DFT results

When Ta$_{2}$ReMn (#51) is calculated with DFT-r2SCAN, the calculated E$_{g}$ is 0.00 eV. When the (100) surface of RuPS (P21/c) (16.0 Å film) is calculated with rSCAN, the calculated E$_{g}$ is 0.56 eV. We ran DFT-HSE06 on HfTe4 (P4/mcc) and found that its calculated E$_{g}$ is 0.00 eV. When a (110)-oriented film of Ta$_{2}$AuAl (≈8-Å-thick layer) is calculated with SG4, the calculated E$_{g}$ is 0.00 eV. When NaLiMgTe$_{2}$ (#8) is calculated with DFT-HSE06, the calculated E$_{g}$ is 2.77 eV. When BaThSb$_{2}$ (#166) is calculated with DFT-HSE06, the calculated E$_{g}$ is 0.21 eV. We ran DFT-HSE06 on a (110)-oriented film of Sc$_{2}$RuIr (approximately 9 Å thick, with Pt on the outermost Ir sites) and found that its calculated E$_{g}$ is 0.00 eV. When CsRbPb2Bi2 (Imm2) is calculated with DFT-PBEsol, the calculated E$_{g}$ is 0.00 eV. We ran GW (G0W0 from PBE) on Zn$_{2}$Ge$_{3}$O$_{8}$ (#12) and found that its calculated E$_{g}$ is 4.28 eV. When Ni$_{5}$SiAs (#123) is calculated with DFT-HSE06, the calculated E$_{g}$ is 0.00 eV. When ZrNi$_{2}$Si (#194) is calculated with DFT-r2SCAN, the calculated E$_{g}$ is 0.00 eV. When the (110) surface of Ba2Ti3Se8 (C2/m) (13.2 Å film) is calculated with DFT-HSE06, the calculated E$_{g}$ is 1.65 eV.